Computed values

At the N12 level, antiperovskite Ti<sub>3</sub>AlC shows a density of states N(E) averaged over approximately E<sub>F</sub> ± 0.4 eV of 0.678 states/eV per atom.
According to PBEsol, a neutral copper vacancy defect (4-fold site) in tetragonal La<sub>2</sub>AgCu<sub>3</sub>As<sub>4</sub> [P-4m2, tetragonal] (30-atom simulation cell) has a density of states N(E) averaged over approximately E<sub>F</sub> ± 0.4 eV of 0.215 states/eV per atom.
According to HSE06, a neutral copper vacancy defect in orthorhombic ScCuB [Cmcm, orthorhombic] (30-atom simulation cell) has a density of states N(E) averaged over approximately E<sub>F</sub> ± 0.4 eV of 0.268 states/eV per atom.
According to HSE06, a neutral niobium vacancy defect (site 1 of 6) in triclinic Nb<sub>6</sub>WC<sub>2</sub>N<sub>5</sub> [P1, triclinic] (28-atom simulation cell) has a density of states N(E) averaged over approximately E<sub>F</sub> ± 0.4 eV of 0.216 states/eV per atom.
At the r²SCAN level, iron incorporated on the platinum sublattice (next to 3 Ag and 9 Pt) in trigonal Pt<sub>3</sub>Ag<sub>2</sub> [P-3m1, trigonal] (1 in every 21 substituted) shows a density of states N(E) averaged over approximately E<sub>F</sub> ± 0.4 eV of 0.651 states/eV per atom, a spin polarization near E<sub>F</sub> of -7.04 %, a total spin moment m<sub>s</sub> of the cell of 5.089 μ_B and a largest single-site spin moment (m<sub>max</sub>) of 3.630 μ_B.
At the LDA level, Li substituting for Ag in BaAg2 [Cmmm] (1 in 16) (remark: doubtful) shows a density of states N(E) averaged over approximately E<sub>F</sub> ± 0.4 eV of 0.415 states/eV per atom.
According to vdW-DF-cx, gold incorporated on the zinc sublattice (5-fold site) in orthorhombic Sr<sub>2</sub>PtZn<sub>3</sub>Ga<sub>4</sub> [C222, orthorhombic] (1 in every 9 substituted) has a density of states N(E) averaged over approximately E<sub>F</sub> ± 0.4 eV of 0.427 states/eV per atom.
At the HSE06 level, neutral antisite gold on the antimony sublattice in hexagonal Au<sub>2</sub>Ga<sub>2</sub>Sb [P6<sub>3</sub>/mmc, hexagonal] (30-atom simulation cell) shows a density of states N(E) averaged over approximately E<sub>F</sub> ± 0.4 eV of 0.303 states/eV per atom.
At the PBEsol level, Rh substituting for Pt in orthorhombic PtSi [Pnma] (12.5% Rh) shows a density of states N(E) averaged over approximately E<sub>F</sub> ± 0.4 eV of 0.228 states/eV per atom.
According to LDA, calcium incorporated on the molybdenum sublattice in monoclinic MoAs<sub>2</sub> [C2/m, monoclinic] (doped with 8.33% calcium) has a density of states N(E) averaged over approximately E<sub>F</sub> ± 0.4 eV of 0.408 states/eV per atom.
At the WC level, tetragonal Ca<sub>6</sub>MoO<sub>8</sub> [I4/mmm, tetragonal] shows a density of states N(E) averaged over approximately E<sub>F</sub> ± 0.4 eV of 0.254 states/eV per atom, a spin polarization near E<sub>F</sub> of 97.56 % and a largest single-site spin moment (m<sub>max</sub>) of 1.411 μ_B.
At the LDA level, lithium incorporated on the platinum sublattice (next to 3 Pt and 3 Te) in mitrofanovite Pt<sub>3</sub>Te<sub>4</sub> [R-3m, rhombohedral] (1 in every 12 substituted) shows a density of states N(E) averaged over approximately E<sub>F</sub> ± 0.4 eV of 0.386 states/eV per atom.
According to HSE06, rhombohedral Ga<sub>5</sub>N<sub>3</sub>P<sub>2</sub> [R3m, rhombohedral] has a density of states N(E) averaged over approximately E<sub>F</sub> ± 0.4 eV of 0.034 states/eV per atom.
At the r²SCAN level, a neutral platinum vacancy defect in cubic MgScPtCu [F-43m, cubic] (32-atom simulation cell) shows a density of states N(E) averaged over approximately E<sub>F</sub> ± 0.4 eV of 0.549 states/eV per atom.
At the r²SCAN level, a neutral Y vacancy (next to 3 Ga, 12 Ni and 1 Y) in Y3Ni8Ga [Cm] (36-atom cell) shows a density of states N(E) averaged over approximately E<sub>F</sub> ± 0.4 eV of 0.770 states/eV per atom.
According to SCAN+rVV10, silicon incorporated on the gallium sublattice in trigonal Sr<sub>3</sub>TaGa<sub>2</sub>O<sub>9</sub> [P-3m1, trigonal] (1 in every 4 substituted) has a density of states N(E) averaged over approximately E<sub>F</sub> ± 0.4 eV of 0.315 states/eV per atom.
At the r²SCAN level, tin incorporated on the indium sublattice in rhombohedral BaCu<sub>2</sub>In [R-3m, rhombohedral] (1 in every 8 substituted) shows a density of states N(E) averaged over approximately E<sub>F</sub> ± 0.4 eV of 0.481 states/eV per atom.
According to r²SCAN, cadmium incorporated on the aluminum sublattice in tetragonal PdGa<sub>4</sub>Al [I4/mcm, tetragonal] (doped with 25% cadmium) (remark: doubtful) has a density of states N(E) averaged over approximately E<sub>F</sub> ± 0.4 eV of 0.278 states/eV per atom.
According to PBEsol, Hf4VC5 [I4/mmm] has a density of states N(E) averaged over approximately E<sub>F</sub> ± 0.4 eV of 0.302 states/eV per atom.
According to PBEsol, a neutral selenium vacancy defect (next to 1 Mo and 2 Nb) in a sheet of NbMo<sub>2</sub>Se<sub>6</sub> (27-atom simulation cell) has a density of states N(E) averaged over approximately E<sub>F</sub> ± 0.4 eV of 0.494 states/eV per atom, a total spin moment m<sub>s</sub> of the cell of 0.000 μ_B and a largest single-site spin moment (m<sub>max</sub>) of 0.000 μ_B.
At the HSE06 level, a neutral S vacancy (next to 3 Mg and 3 Y) in MgY2S3 [P-3m1] (24-atom cell) shows a density of states N(E) averaged over approximately E<sub>F</sub> ± 0.4 eV of 0.234 states/eV per atom.
At the PBEsol level, cubic VCo<sub>3</sub> [Pm-3m, cubic] shows a density of states N(E) averaged over approximately E<sub>F</sub> ± 0.4 eV of 0.995 states/eV per atom.
At the rMS-RPBEl level, Mg5ZnGa2 [P63/mmc] shows a density of states N(E) averaged over approximately E<sub>F</sub> ± 0.4 eV of 0.280 states/eV per atom.
According to r²SCAN+rVV10+SOC, platinum zinc lead antimonide (Pt3ZnPbSb) [Amm2, No. 38] has a density of states N(E) averaged over approximately E<sub>F</sub> ± 0.4 eV of 0.342 states/eV per atom.